Formula  Symmetry  Case  Theory  Net spin on the atom (in its Voronoi cell) [electrons]
monoclinic HfO2  P21/c  Nb on Hf's site next to Zr on Hf's site, charge 0, spin 1/2, about C1 symmetry, nucleus: O with 1 Nb at 2.04 Å, 1 Zr at 2.04 Å and 1 Hf at 2.14 Å, 2.04 Å from the atom with the most spin  r2SCAN on HSE06 geometries  0.033